Computed values

Ta2NbCN2 (Pm), +4.5% shear strain between [100] and [010] by PET-OMat-S (machine-learned potential) => energy relative to the unstrained cell 11.31 meV/atom, shear stress 6.817 GPa
Mg2SnGeAs4 (I-4) by GGA-PBEsol => formation energy -0.2 eV per atom
CaC2 (P42/mnm) by r²SCAN => lattice constant a 4.401 Å, lattice constant c 5.329 Å, density 2.062 g/cm³, mean distance to the nearest neighbour 1.661 Å, mean distance from Ca to its 2 nearest neighbours 2.488 Å [experiment: CaC2 (I4/mmm): density 2.11 g/cm³]
Cd2Ge2AsP3 (#5), uniaxially strained by +2% along [100] by optB86b-vdW => calculated band gap 0.4 eV